{"compound": "β-phase Ga2O3 (C2/m) doped on Ga sites to Sb/(Sb + Ga) = 2.5 at.% (9.5×10²⁰ Sb atoms/cm³)", "system": "neutral impurity under periodic boundary conditions, site surrounded by 6 O, site-symmetry group m (Cs), cell held at the undoped r2SCAN lattice, without spin-orbit coupling", "method": "DFT (r2SCAN)", "remark": "not checked against measurements", "calculated mean energy of the Sb s level in the gap (above the valence band edge) [eV]": 2.27, "calculated bottom of the Sb s level in the gap (above the valence band edge) [eV]": 2.06, "calculated top of the Sb s level in the gap (above the valence band edge) [eV]": 2.31, "filling of the Sb s level in the gap [%]": 100, "share on Sb of the Sb s level in the gap [%]": 34}
{"compound": "InGaZnO4 (R3m) with Sb on 25% of the In sites (3.1×10²¹ cm⁻³)", "system": "crystal with Ga and Zn in separate layers, periodic array of neutral dopants, at the undoped r2SCAN lattice, no spin-orbit coupling", "method": "LAK on r2SCAN geometries", "remark": "not checked against measurements", "calculated mean energy of the Sb s level in the gap (above the valence band edge) [eV]": 1.68, "calculated bottom of the Sb s level in the gap (above the valence band edge) [eV]": 0.810, "calculated top of the Sb s level in the gap (above the valence band edge) [eV]": 1.94, "filling of the Sb s level in the gap [%]": 100, "share on Sb of the Sb s level in the gap [%]": 33}